DFT results

DFT (r2SCAN) run on MgIrTaO6 in P42nm finished: G-modulus = 96.4 GPa, modulus of elasticity in tension = 249 GPa, ν = 0.29, density = 8.22 g/cc, incompressibility K = 200 GPa, elastic anisotropy (universal index) = 1.4
r²SCAN+U run on strontium cobalt oxide Sr₆Co₅O₁₅ in C2, monoclinic finished: fully spin-polarised energy range at the top of the valence band = 0.01 eV, CBM offset between the two spin channels = 0.38 eV